Simulation summary

hexagonal In1 Pt1 Y1 (P-62m, no. 189), structure optimized with r2SCAN by HSE06 + Boltzmann transport with a constant mean free path (remark: the same calculation in r2SCAN missed its lab check; so anisotropic that a polycrystal's value can lie far from the mean) => ordinary Hall coefficient for B ∥ a and ω_cτ ≪ 1 at 295 K (R_H < 0 for electrons) 2.10 ×10⁻¹⁰ m³/C, low-field ordinary Hall coefficient R_H at 295 K for B ∥ c 9.34 ×10⁻¹⁰ m³/C, ordinary R_H at 295 K (low-field limit, directional average, negative if electron-like) 4.51 ×10⁻¹⁰ m³/C
hexagonal B1 Li1 Pt3 (P-62m, no. 189), structure optimized with r2SCAN by PBEsol + Boltzmann transport with a constant relaxation time (remark: the same calculation in r2SCAN missed its lab check on Hall coefficients for a constant mean free path; so anisotropic that a polycrystal's value can lie far from the mean) => ordinary Hall coefficient for B ∥ a and ω_cτ ≪ 1 at 295 K (R_H < 0 for electrons) 1.48 ×10⁻¹⁰ m³/C, low-field ordinary Hall coefficient R_H at 295 K for B ∥ c -1.93 ×10⁻¹⁰ m³/C, ordinary R_H at 295 K (low-field limit, directional average, negative if electron-like) 0.339 ×10⁻¹⁰ m³/C